{"formula": "wolframite InTaO4", "sg": "P2/c", "xc": "an optimally tuned hybrid (PBE-based, with a spin-orbit correction)", "calculated Eg^dir − Eg (optimally tuned hybrid) [eV]": 0.18}
{"formula": "raspite (PWO)", "xc": "an optimally tuned hybrid (PBE-based, with a spin-orbit correction)", "calculated Eg^dir − Eg (optimally tuned hybrid) [eV]": 0.03}
{"formula": "C2N2O2S2", "sg": "C2/c", "xc": "an optimally tuned hybrid (PBE-based)", "calculated Eg^dir − Eg (optimally tuned hybrid) [eV]": 0.00, "tuned short-range Fock exchange fraction α [%]": 30.3, "spread Ω of the Wannier function used in the optimal tuning [Å²]": 1.96}
{"formula": "O5PbSr4", "sg": "P21/m", "xc": "an optimally tuned hybrid (PBE-based, with a spin-orbit correction)", "calculated Eg^dir − Eg (optimally tuned hybrid) [eV]": 0.10}
{"formula": "orthorhombic strontium plumbate", "sg": "Pnma", "xc": "an optimally tuned hybrid (PBE-based, with a spin-orbit correction)", "calculated Eg^dir − Eg (optimally tuned hybrid) [eV]": 0.00}
{"formula": "BCuS3Zn", "sg": "C2221", "xc": "an optimally tuned hybrid (PBE-based, with a spin-orbit correction)", "calculated Eg^dir − Eg (optimally tuned hybrid) [eV]": 0.41}
{"formula": "BrN3S4", "sg": "P21/m", "xc": "an optimally tuned hybrid (PBE-based, with a spin-orbit correction)", "calculated Eg^dir − Eg (optimally tuned hybrid) [eV]": 0.05}
{"formula": "O8RbW2Y", "sg": "P4/nnc", "xc": "an optimally tuned hybrid (PBE-based, with a spin-orbit correction)", "calculated Eg^dir − Eg (optimally tuned hybrid) [eV]": 0.07}
{"formula": "rock-salt RbBr", "sg": "Fm-3m", "xc": "an optimally tuned hybrid (PBE-based, with a spin-orbit correction)", "calculated Eg^dir − Eg (optimally tuned hybrid) [eV]": 0.00}
{"formula": "CdK2S4Si", "sg": "I-42m", "xc": "an optimally tuned hybrid (PBE-based, with a spin-orbit correction)", "calculated Eg^dir − Eg (optimally tuned hybrid) [eV]": 0.10}
{"formula": "KH2PO4", "sg": "Fdd2", "xc": "an optimally tuned hybrid (PBE-based)", "calculated Eg^dir − Eg (optimally tuned hybrid) [eV]": 0.02, "tuned short-range Fock exchange fraction α [%]": 39.7, "spread Ω of the Wannier function used in the optimal tuning [Å²]": 3.44}
{"formula": "BiBr3O3Sr3", "sg": "R3m", "xc": "an optimally tuned hybrid (PBE-based, with a spin-orbit correction)", "calculated Eg^dir − Eg (optimally tuned hybrid) [eV]": 0.27}
{"formula": "Bi2BrS4Sc", "sg": "C2/m", "xc": "an optimally tuned hybrid (PBE-based, with a spin-orbit correction)", "calculated Eg^dir − Eg (optimally tuned hybrid) [eV]": 0.00}
{"formula": "TlHg2ScF6", "sg": "Pmmm", "xc": "an optimally tuned hybrid (PBE-based, with a spin-orbit correction)", "calculated Eg^dir − Eg (optimally tuned hybrid) [eV]": 0.56}
{"formula": "AlNaS2", "sg": "R-3m", "xc": "an optimally tuned hybrid (PBE-based)", "calculated Eg^dir − Eg (optimally tuned hybrid) [eV]": 0.57, "tuned short-range Fock exchange fraction α [%]": 33.3, "spread Ω of the Wannier function used in the optimal tuning [Å²]": 2.01}
{"formula": "AsCaLi", "sg": "Pnma", "xc": "an optimally tuned hybrid (PBE-based, with a spin-orbit correction)", "calculated Eg^dir − Eg (optimally tuned hybrid) [eV]": 0.00}
{"formula": "As2BrCl6K", "sg": "Ima2", "xc": "an optimally tuned hybrid (PBE-based, with a spin-orbit correction)", "calculated Eg^dir − Eg (optimally tuned hybrid) [eV]": 0.08}
{"formula": "AgTcO4", "sg": "I-42m", "xc": "an optimally tuned hybrid (PBE-based, with a spin-orbit correction)", "calculated Eg^dir − Eg (optimally tuned hybrid) [eV]": 0.00}
{"formula": "double perovskite Ba2InO6Sb", "xc": "an optimally tuned hybrid (PBE-based, with a spin-orbit correction)", "calculated Eg^dir − Eg (optimally tuned hybrid) [eV]": 0.00}
{"formula": "N2STh2", "sg": "P-3m1", "xc": "an optimally tuned hybrid (PBE-based, with a spin-orbit correction)", "calculated Eg^dir − Eg (optimally tuned hybrid) [eV]": 0.28}
{"formula": "Rb2TeO3", "sg": "C2/m", "xc": "an optimally tuned hybrid (PBE-based, with a spin-orbit correction)", "calculated Eg^dir − Eg (optimally tuned hybrid) [eV]": 0.16}
{"formula": "delafossite CuAlO2", "sg": "R-3m", "xc": "an optimally tuned hybrid (PBE-based, with a spin-orbit correction)", "calculated Eg^dir − Eg (optimally tuned hybrid) [eV]": 0.42}
{"formula": "LiBO2 (lithium metaborate)", "sg": "Pca21", "xc": "an optimally tuned hybrid (PBE-based)", "calculated Eg^dir − Eg (optimally tuned hybrid) [eV]": 0.31, "tuned short-range Fock exchange fraction α [%]": 36.9, "spread Ω of the Wannier function used in the optimal tuning [Å²]": 0.78}
{"formula": "LiSe2Y", "sg": "R-3m", "xc": "an optimally tuned hybrid (PBE-based, with a spin-orbit correction)", "calculated Eg^dir − Eg (optimally tuned hybrid) [eV]": 1.37}
{"formula": "Be2CaN2", "sg": "I4/mcm", "xc": "an optimally tuned hybrid (PBE-based)", "calculated Eg^dir − Eg (optimally tuned hybrid) [eV]": 0.11, "tuned short-range Fock exchange fraction α [%]": 24.5, "spread Ω of the Wannier function used in the optimal tuning [Å²]": 1.67}
{"formula": "LiInS2", "sg": "Pm", "xc": "an optimally tuned hybrid (PBE-based, with a spin-orbit correction)", "calculated Eg^dir − Eg (optimally tuned hybrid) [eV]": 0.00}
{"formula": "ordered Mg0.25Zn0.75Se", "sg": "P-43m", "xc": "an optimally tuned hybrid (PBE-based, with a spin-orbit correction)", "calculated Eg^dir − Eg (optimally tuned hybrid) [eV]": 0.00}
{"formula": "ordered KSn0.5Ge0.5F3", "sg": "Pm", "xc": "an optimally tuned hybrid (PBE-based, with a spin-orbit correction)", "calculated Eg^dir − Eg (optimally tuned hybrid) [eV]": 0.09}
{"formula": "calcite-type magnesium carbonate", "xc": "an optimally tuned hybrid (PBE-based)", "calculated Eg^dir − Eg (optimally tuned hybrid) [eV]": 0.47, "tuned short-range Fock exchange fraction α [%]": 36.6, "spread Ω of the Wannier function used in the optimal tuning [Å²]": 1.64}
{"formula": "Cs2F6LiY", "sg": "Fm-3m", "xc": "an optimally tuned hybrid (PBE-based, with a spin-orbit correction)", "calculated Eg^dir − Eg (optimally tuned hybrid) [eV]": 0.00}
{"formula": "MgF2·5H2O", "sg": "P-1", "xc": "an optimally tuned hybrid (PBE-based)", "calculated Eg^dir − Eg (optimally tuned hybrid) [eV]": 0.07, "tuned short-range Fock exchange fraction α [%]": 42.4, "spread Ω of the Wannier function used in the optimal tuning [Å²]": 1.12}
{"formula": "I-copper tungsten selenide", "xc": "an optimally tuned hybrid (PBE-based, with a spin-orbit correction)", "calculated Eg^dir − Eg (optimally tuned hybrid) [eV]": 0.25}